DFT results

BH₂OH* → BH₂* + OH* on Mo(321) / harmonic transition-state theory on r2SCAN+rVV10//rev-vdW-DF2 (remark: the same calculation in rev-vdW-DF2 missed its lab check on barriers) / log10 of the forward rate constant in s⁻¹ (200 °C) 10.1 / log10 of the forward rate constant in s⁻¹ (300 °C) 10.6 / log10 of the forward rate constant in s⁻¹ (400 °C) 11.0 / log10 of the backward rate constant in s⁻¹ (300 °C, per site at unit coverages) -0.6 / log10 of the reaction probability per collision from the gas (300 °C) 0.0
reaction Ru(EtCp)2* + O* → Ru(EtCp)* + cyclo[C(CH2CH3)(O)CHCHCHCH]* on Ru(10-15) / harmonic transition-state theory on RPBE//rev-vdW-DF2 (remark: a much lower path may exist; only an estimate, as no saddle converged) / log10 of the forward rate constant in s⁻¹ (200 °C, per site at unit coverages) -2.3 / log10 of the forward rate constant in s⁻¹ (300 °C, per site at unit coverages) 0.2 / log10 of the forward rate constant in s⁻¹ (400 °C, per site at unit coverages) 2.0 / log10 of the backward rate constant in s⁻¹ (300 °C, per site at unit coverages) -6.5